Task: estimate the r²SCAN result for LuNbO4 (P2/c, #13).
Answer: mean atomic volume 11.8 Å³ per atom

Q: What does PBE give for the ZnHg2S2Se (11-20) surface (P3m1, #156) (6.2 Å thin film)?
A: The surface energy per unit area is 0.18 J/m².